First-principles data

Calculations on Nb2Ti3Mn (R-3m) with HSE yield a bulk modulus K of 165 GPa.